First-principles data

* reaction YH2(OH)(g) + e⁻ → YH2⁺(g) + OH(g) + 2e⁻: r2SCAN-D4//ωB97X-D3(BJ) (remark: not checked against measurements) thermochemical threshold energy at 0 K 11.68 eV
* SiFI2⁺ formation from gas-phase SiF2I2 (e⁻ + SiF2I2 → SiFI2⁺ + F + 2e⁻): PBE0-D3(BJ)//ωB97X-D3(BJ) (remark: not checked against measurements) thermochemical threshold energy at 0 K 13.82 eV